Simulation summary

Compound & Symmetry & Case & Theory & Remark & Metastable (−/2−) defect level above the top of the valence band [eV] \\
\hline
monoclinic hafnium(IV) oxide & P2$_{1}$/c & indium-calcium pair ($\mathrm{In_{Hf}}$–$\mathrm{Ca_{Hf}}$) & DFT (r2SCAN) & the host may rearrange around Ca_Hf–In_Hf(-1) & 1.13 \\